cubic perovskite SnKI3 (space group No. 221), at 4 gigapascals / TASK / theoretical E_gap: 0.00 eV
rhombohedral GeTe, at 3 gigapascals / PBEsol0 (remark: doubtful: the k-points may have missed a band edge, or a crossing of bands) / theoretical E_gap: 1.10 eV [measured: GeTe (R3m) at ambient pressure: optical gap 0.5 eV]
Mo2W2TaC5 (space group No. 156), sheared by +1.5% between the [0001] and [1-100] axes / r2SCAN meta-GGA / theoretical E_gap: 0.00 eV
BaCaNb2O6 (space group P4/mmm), at 10 GPa / TPSS / theoretical E_gap: 0.00 eV
SnCaGe2 (space group No. 123) / AM05 / theoretical E_gap: 0.00 eV
Mn3Zn2O8 (space group No. 12) / PBE0 (remark: doubtful: the step to a band edge, which was taken from another method's bands, may not hold here) / theoretical E_gap: 3.79 eV
alpha-quartz SiO2 (space group P3221) / WC / theoretical E_gap: 5.69 eV [measured: band gap 9.0 eV (quartz, approximate)]
InGaTe2 (space group I222) / GW (G₀W₀@PBEsol) (remark: doubtful: the step to a band edge, which was taken from another method's bands, may not hold here) / theoretical E_gap: 0.46 eV
Al2GaScN4 (space group No. 6) / GW (G₀W₀@PBE) / theoretical E_gap: 4.42 eV
Ru2NbZrSi2 (space group No. 6), at 8 gigapascals / vdW-DF-C09 / theoretical E_gap: 0.00 eV
TiW (space group Cmmm), +2% biaxial strain in the (010) plane / r2SCAN meta-GGA / theoretical E_gap: 0.00 eV
In3AlN4 (space group Pm), on the lattice of In3GaN4 / WC / theoretical E_gap: 0.26 eV
MgKAs (space group No. 129), +3% (100) biaxial strain / GW (G₀W₀@LDA) / theoretical E_gap: 1.31 eV
BaNCTeCl (space group No. 11), biaxially strained by +2.4% in the (100) plane, cell otherwise fixed / HSE06@PBE / theoretical E_gap: 3.68 eV
PbSiC2 (space group No. 156), -0.5% (10-10) biaxial strain / PW91 / theoretical E_gap: 0.70 eV
Sc4InBP6 (space group P3m1) / HSE06 hybrid DFT / theoretical E_gap: 0.27 eV